crystal, symmetry, functional, calculated direct band gap [eV]
TlBiTe2, R-3m, GGA-PBE, 0.464